DFT results

When AgAlMo2O8 (space group C2/c, no. 15) is calculated with r2SCAN, the bulk/shear modulus ratio is 1.92, the longitudinal sound velocity is 4.29 km s⁻¹, the transverse speed of sound is 2.38 km s⁻¹, the mean sound speed is 2.65 km s⁻¹, the Debye temperature θ_D is 326 K and the amorphous limit of the lattice thermal conductivity is 0.86 W/(m·K).
We ran r2SCAN on Mg2O3Sr (space group Immm, no. 71) and found that its average QTAIM charge of Sr is 1.57 e, its average QTAIM charge of Mg is 1.73 e and its average QTAIM charge of O is -1.68 e.
We ran r2SCAN+rVV10 on CoCsSe3U (space group P2_1/m, no. 11) and found that its calculated E_g (with SOC) is 0.00 eV.
We ran r2SCAN+rVV10 on KLiGa2Br8 (space group R-3) and found that its Ga–Br nearest-neighbor distance is 2.33 Å, its Li–Br nearest-neighbor distance is 2.75 Å and its K–Br nearest-neighbor distance is 3.74 Å.